We ran ωB97M-V/SMD//B3LYP-D4 on AlSb cluster AlCl₂(H₂O)-SbH₂, first transition state of aqueous Al-Sb bond oxidation by H₂O₂ (3 further explicit waters, etchant at 1 mol/L, multistep oxidation; at this point: Al-O forms) and found that its WBI(Al–Sb_leaving) is 0.91, its IAO partial charge of the central Al is 0.87 e, its IAO-derived partial atomic charge on the Sb being displaced is -0.02 e and its Wiberg bond index of the forming Al–O bond is 0.15.